DFT results

When a missing oxygen atom with 2 added hydrogen atoms near the GaN(0001)/Al2O3 interface (2.7 Å into the amorphous Al2O3 from interface 1, the Ga face, (0001), of GaN against Al2O3) is calculated with r2SCAN meta-GGA (remark: one site in one model; this method missed its lab check), the O-H bond length (charge state +2) is 0.973 Å, the harmonic O-H stretch wavenumber (charge state +2) is 3656 cm-1, the anharmonic O-H stretch wavenumber (charge state +2) is 3482 cm-1, the harmonic O-D stretch wavenumber (charge state +2) is 2662 cm-1 and the anharmonic O-D stretch wavenumber (charge state +2) is 2568 cm-1. When N on O's site with added H near the interface of amorphous Al2O3 on amorphous InGaZnO4 (0.2 Å into the amorphous InGaZnO4 from interface 1) is calculated with r2SCAN meta-GGA (remark: one site in one model; the passivant doesn't stay bonded at the defect; its depth differs with its charge; this method missed its lab check), the O-H bond length (charge state +6) is 1.008 Å, the harmonic O-H stretch wavenumber (charge state +6) is 2890 cm-1, the anharmonic O-H stretch wavenumber (charge state +6) is 2450 cm-1, the harmonic O-D stretch wavenumber (charge state +6) is 2104 cm-1 and the anharmonic O-D stretch wavenumber (charge state +6) is 1876 cm-1. When V_O–2H complex near the interface of a-La2O3 on a-SiO2 (1.6 Å into the amorphous SiO2 from interface 1) is calculated with r2SCAN meta-GGA (remark: one site in one model; the passivant doesn't stay bonded at the defect; the defect moves or rebonds away from this site; its depth differs with its charge; this method missed its lab check), the O-H bond length (charge state +4) is 0.987 Å, the harmonic O-H stretch wavenumber (charge state +4) is 3273 cm-1, the anharmonic O-H stretch wavenumber (charge state +4) is 2972 cm-1, the harmonic O-D stretch wavenumber (charge state +4) is 2383 cm-1 and the anharmonic O-D stretch wavenumber (charge state +4) is 2224 cm-1. When an O vacancy with added 2 H near the interface of orthorhombic Hf0.5Zr0.5O2(100) on amorphous SiO2 (5.9 Å into the orthorhombic Hf0.5Zr0.5O2 from interface 1) is calculated with r2SCAN meta-GGA (remark: one site in one model; this method missed its lab check), the O-H bond length (charge state +2) is 0.974 Å, the harmonic O-H stretch wavenumber (charge state +2) is 3532 cm-1, the anharmonic O-H stretch wavenumber (charge state +2) is 3303 cm-1, the harmonic O-D stretch wavenumber (charge state +2) is 2571 cm-1 and the anharmonic O-D stretch wavenumber (charge state +2) is 2450 cm-1. When an O vacancy with added H and F near the interface of amorphous HfO2 on amorphous InGaZnO4 (0.0 Å into the amorphous HfO2 from interface 1) is calculated with r2SCAN meta-GGA (remark: one site in one model; this method missed its lab check), the O-H bond length (charge state +2) is 0.996 Å, the harmonic O-H stretch wavenumber (charge state +2) is 3127 cm-1, the anharmonic O-H stretch wavenumber (charge state +2) is 2749 cm-1, the harmonic O-D stretch wavenumber (charge state +2) is 2277 cm-1 and the anharmonic O-D stretch wavenumber (charge state +2) is 2081 cm-1. We ran r2SCAN meta-GGA on C substituting for O together with added H near the amorphous SiO2/amorphous InGaZnO4 interface (structural model 2) (1.9 Å into the amorphous InGaZnO4 from interface 1) (remark: one site in one model; the passivant doesn't stay bonded at the defect; its depth differs with its charge; this method missed its lab check) and found that its O-H bond length (charge state +7) is 0.973 Å, its harmonic O-H stretch wavenumber (charge state +7) is 3668 cm-1, its anharmonic O-H stretch wavenumber (charge state +7) is 3495 cm-1, its harmonic O-D stretch wavenumber (charge state +7) is 2670 cm-1 and its anharmonic O-D stretch wavenumber (charge state +7) is 2578 cm-1.